{"compound": "AgBr2K", "space_group": "No. 123", "method": "PBE+D3(BJ)", "calculated energy band gap [eV]": 0.8}
{"compound": "ClMn2P", "space_group": "No. 99", "system": "lattice fixed to that of Mn2AsCl", "method": "TPSS", "calculated energy band gap [eV]": 0.0}
{"compound": "rock-salt PbSe", "space_group": "Fm-3m", "method": "LDA", "remark": "doubtful: the gap is so narrow that the bands may be crossed or inverted", "calculated energy band gap [eV]": 0.1, "measured": "band gap 0.28 eV (300 K)"}
{"compound": "AuRbSe", "space_group": "No. 63", "system": "+4.5% biaxial strain in (001), no Poisson relaxation", "method": "PBEsol", "calculated energy band gap [eV]": 1.6}
{"compound": "Na2O4S-V", "system": "(001) in-plane biaxial strain of +3%", "method": "rSCAN", "calculated energy band gap [eV]": 5.7}
{"compound": "AuNaTe", "space_group": "No. 194", "system": "under uniaxial strain of +1% in the [0001] direction, other dimensions fixed", "method": "LDA", "calculated energy band gap [eV]": 0.0}
{"compound": "CdZnS2", "space_group": "P-4m2", "system": "+2.25% biaxial strain in the (001) plane", "method": "PBE+D3", "calculated energy band gap [eV]": 1.5}
{"compound": "CdCl2", "space_group": "No. 164", "method": "PBE0@PBE", "calculated energy band gap [eV]": 5.6, "measured": "CdCl2 (phase not stated): band gap 6.7 eV (35 K, approximate, onset of interband transition above exciton peak, reflectance)"}
{"compound": "TaSi3Ge4", "space_group": "P-43m", "method": "PBEsol", "calculated energy band gap [eV]": 0.0}
{"compound": "Na3NbS4", "space_group": "No. 217", "method": "PBE", "calculated energy band gap [eV]": 1.8}
{"compound": "Mg3O8Zn5", "space_group": "No. 6", "method": "HSE06@PBE", "calculated energy band gap [eV]": 3.5}
{"compound": "TiBr4", "space_group": "C2/c", "method": "PBE", "calculated energy band gap [eV]": 1.6}
{"compound": "TaNbC2", "space_group": "R-3m", "method": "TPSS", "calculated energy band gap [eV]": 0.0}
{"compound": "Sb3AlAs4", "space_group": "Pmm2", "system": "on the lattice of In3AlAs4", "method": "PBE", "calculated energy band gap [eV]": 0.0}
{"compound": "Cl4Zr", "space_group": "No. 13", "system": "-4.5% [010] uniaxial strain", "method": "PBE0@PBE", "calculated energy band gap [eV]": 5.8}
{"compound": "AlAsBiIn", "space_group": "No. 160", "system": "lattice fixed to that of InAlAsSb", "method": "PBE0", "calculated energy band gap [eV]": 0.7}